{"formula": "ScInAlGaO6", "sg": "R3", "case": "neutral Al-on-Ga antisite, 40-atom cell, from the pure elements", "xc": "PBEsol", "formation energy E_f [eV]": -2.83}
{"formula": "HfZrGe2O8", "sg": "I-4, #82", "case": "V_Ge⁰ center (site 2 of 2), 24-atom host supercell, chemical potentials taken from the elemental phases", "xc": "PET-OMat-S (machine-learned potential)", "formation energy E_f [eV]": 10.46}